First-principles data

clean In0.5Ga0.5As(110) surface, As atom (bonded to 3 H, and to Ga of the surface) of intact adsorbed AsH3, surface coverage 0.69 nm⁻² by r²SCAN on r²SCAN+rVV10 geometries (remark: the alloy is an ordered stand-in) => Bader charge on As in the ground state 0.69 e, As Bader charge (core-hole state, incl. hole charge) 0.45 e, Bader electron gain ΔN of the adsorbate in response to core ionization (overestimates the transferred charge) 0.38